Computed values

Within HSE06 on r2SCAN+rVV10 geometries, tetragonal P42/nmc Hf<sub>0.5</sub>Zr<sub>0.5</sub>O<sub>2</sub> with Ga substituting 12.5% of the cation sites and charge-compensating vacancies on 3.12% of the O sites (+2% biaxial strain relative to the polar phase's (111) plane, lowest-energy orientation for this phase, one Hf<sub>14</sub>Zr<sub>14</sub>Ga<sub>4</sub>O<sub>62</sub> SQS cell) (remark: the same calculation in r2SCAN+rVV10 missed its lab check; the polar phase is strongly distorted; the tetragonal cell is distorted, and is tetragonal only on average) is found to have an energy relative to the polar orthorhombic Pca2_1 film of -23.7 meV per formula unit.
Within PBEsol, Sr-substituted Pbca Hf<sub>0.5</sub>Zr<sub>0.5</sub>O<sub>2</sub> (antipolar orthorhombic), Sr/(all cations) = 3.12%, compensating O vacancy site fraction = 1.56% (+1% biaxial strain relative to the polar phase's (111) plane, lowest-energy orientation for this phase, one Zr<sub>16</sub>Hf<sub>15</sub>SrO<sub>63</sub> SQS cell) (remark: not checked against measurements) is found to have an energy relative to the polar orthorhombic Pca2_1 film of -8.4 meV per formula unit.
tetragonal P42/nmc ZrO<sub>2</sub> with Zn substituting 3.12% of the cation sites and charge-compensating vacancies on 1.56% of the O sites (+2% biaxial strain relative to the polar phase's (111) plane, lowest-energy orientation for this phase, one Zr<sub>31</sub>ZnO<sub>63</sub> SQS cell) was studied in PBEsol (remark: the same calculation in r2SCAN+rVV10 missed its lab check; the tetragonal cell is distorted, and is tetragonal only on average), where its energy relative to the polar orthorhombic Pca2_1 film equals -1.5 meV per formula unit.
polar orthorhombic (Pca21) Hf0.5Zr0.5O2 (clamped to the polar phase's (011) plane at 0% biaxial strain, in its own lowest orientation, one quasi-random Hf16Zr16O64 cell) was studied in HSE06 on r2SCAN+rVV10 geometries (remark: not checked against measurements), where its energy relative to the polar orthorhombic Pca2_1 film equals 0.0 meV per formula unit.
Within r2SCAN+rVV10, Sc-substituted Pbca HfO<sub>2</sub> (antipolar orthorhombic), Sc/(all cations) = 12.5%, compensating O vacancy site fraction = 3.12% (-2% biaxial strain relative to the polar phase's (111) plane, lowest-energy orientation for this phase, one Hf<sub>28</sub>Sc<sub>4</sub>O<sub>62</sub> SQS cell) (remark: not checked against measurements) is found to have an energy relative to the polar orthorhombic Pca2_1 film of -16.5 meV per formula unit.
Within HSE06 on r2SCAN+rVV10 geometries, tetragonal (P42/nmc) Hf0.5Zr0.5O2 with Al on 12.5% of the cation sites and compensating vacancies on 3.12% of the O sites (clamped to the polar phase's (001) plane at 0% biaxial strain, in its own lowest orientation, one quasi-random Hf14Zr14Al4O62 cell) (remark: the same calculation in r2SCAN+rVV10 missed its lab check; a more distorted form of the stress-free polar phase is lower; the tetragonal cell is distorted, and is tetragonal only on average) is found to have an energy relative to the polar orthorhombic Pca2_1 film of -51.4 meV per formula unit.
the P21/c monoclinic phase of ZrO<sub>2</sub> with La dopants at 6.25% of cation sites and charge-neutralizing O vacancies at 1.56% of sites (0% biaxial strain relative to the polar phase's (001) plane, lowest-energy orientation for this phase, one Zr<sub>30</sub>La<sub>2</sub>O<sub>63</sub> SQS cell) was studied in PBEsol (remark: not checked against measurements), where its energy relative to the polar orthorhombic Pca2_1 film equals -22.1 meV per formula unit.
Within r2SCAN+rVV10, monoclinic (P21/c) ZrO2 (clamped to the polar phase's (011) plane at -1% biaxial strain, in its own lowest orientation) (remark: not checked against measurements) is found to have an energy relative to the polar orthorhombic Pca2_1 film of 18.0 meV per formula unit.
Hf<sub>0.5</sub>Zr<sub>0.5</sub>O<sub>2</sub> in the antipolar Pbca structure with a cation-site Ti doping level of 12.5% (-2% biaxial strain relative to the polar phase's (111) plane, lowest-energy orientation for this phase, one Hf<sub>14</sub>Zr<sub>14</sub>Ti<sub>4</sub>O<sub>64</sub> SQS cell) was studied in HSE06 on r2SCAN+rVV10 geometries (remark: not checked against measurements), where its energy relative to the polar orthorhombic Pca2_1 film equals -13.0 meV per formula unit.
Within r2SCAN, tetragonal P42/nmc Hf<sub>0.5</sub>Zr<sub>0.5</sub>O<sub>2</sub> with La substituting 12.5% of the cation sites and charge-compensating vacancies on 3.12% of the O sites (+2% biaxial strain relative to the polar phase's (001) plane, lowest-energy orientation for this phase, one Hf<sub>14</sub>Zr<sub>14</sub>La<sub>4</sub>O<sub>62</sub> SQS cell) (remark: the same calculation in r2SCAN+rVV10 missed its lab check; the polar phase is strongly distorted; the tetragonal cell is distorted, and is tetragonal only on average) is found to have an energy relative to the polar orthorhombic Pca2_1 film of 3.1 meV per formula unit.
Within r2SCAN, tetragonal (P42/nmc) ZrO2 with Ga on 6.25% of the cation sites and compensating vacancies on 1.56% of the O sites (clamped to the polar phase's (001) plane at 0% biaxial strain, in its own lowest orientation, one quasi-random Zr30Ga2O63 cell) (remark: the same calculation in r2SCAN+rVV10 missed its lab check) is found to have an energy relative to the polar orthorhombic Pca2_1 film of 2.4 meV per formula unit.
Within HSE06 on r2SCAN+rVV10 geometries, tetragonal P42/nmc HfO<sub>2</sub> with Gd substituting 6.25% of the cation sites and charge-compensating vacancies on 1.56% of the O sites (-3% biaxial strain relative to the polar phase's (111) plane, lowest-energy orientation for this phase, one Hf<sub>30</sub>Gd<sub>2</sub>O<sub>63</sub> SQS cell) (remark: the same calculation in r2SCAN+rVV10 missed its lab check; the tetragonal cell is distorted, and is tetragonal only on average) is found to have an energy relative to the polar orthorhombic Pca2_1 film of -51.8 meV per formula unit.
tetragonal (P42/nmc) HfO2 with Lu on 6.25% of the cation sites and compensating vacancies on 1.56% of the O sites (clamped to the polar phase's (111) plane at 0% biaxial strain, in its own lowest orientation, one quasi-random Hf30Lu2O63 cell) was studied in r2SCAN (remark: the same calculation in r2SCAN+rVV10 missed its lab check), where its energy relative to the polar orthorhombic Pca2_1 film equals 47.5 meV per formula unit.
tetragonal P42/nmc HfO<sub>2</sub> with Er substituting 6.25% of the cation sites and charge-compensating vacancies on 1.56% of the O sites (+2% biaxial strain relative to the polar phase's (111) plane, lowest-energy orientation for this phase, one Hf<sub>30</sub>Er<sub>2</sub>O<sub>63</sub> SQS cell) was studied in HSE06 on r2SCAN+rVV10 geometries (remark: the same calculation in r2SCAN+rVV10 missed its lab check; the tetragonal cell is distorted, and is tetragonal only on average), where its energy relative to the polar orthorhombic Pca2_1 film equals 16.0 meV per formula unit.
Within LDA, defective monoclinic ZrO<sub>2</sub> (P21/c) containing non-charge-compensated O vacancies, 1.56% of O sites (epitaxially constrained to the polar phase's 0% biaxially strained (001) plane, in its own most stable orientation, Zr<sub>32</sub>O<sub>63</sub> cell) (remark: not checked against measurements) is found to have an energy relative to the polar orthorhombic Pca2_1 film of -29.9 meV per formula unit.
Within LDA, monoclinic HfO<sub>2</sub>, space group P21/c, anion-doped with nitrogen (3.12% of anion sites) and containing 1.56% compensating oxygen vacancies (epitaxially constrained to the polar phase's 0% biaxially strained (111) plane, in its own most stable orientation, Hf<sub>32</sub>O<sub>61</sub>N<sub>2</sub> cell) (remark: not checked against measurements; the monoclinic phase is strongly distorted) is found to have an energy relative to the polar orthorhombic Pca2_1 film of 53.0 meV per formula unit.
Ti-doped m-HfO<sub>2</sub> (P21/c), 12.5 cat% Ti (+2% biaxial strain relative to the polar phase's (111) plane, lowest-energy orientation for this phase, one Hf<sub>28</sub>Ti<sub>4</sub>O<sub>64</sub> SQS cell) was studied in r2SCAN+rVV10 (remark: not checked against measurements), where its energy relative to the polar orthorhombic Pca2_1 film equals -15.3 meV per formula unit.